First-principles data

trigonal RbMoTeO6 in P312, #149 was studied in DFT (r2SCAN), where its V/N equals 16.9 Å3/atom.

Within DFT (r2SCAN), monoclinic Nb4AsP3 in C2, #5 (-1.5% biaxial strain in the (001) plane) is found to have a V/N of 16.0 Å3/atom.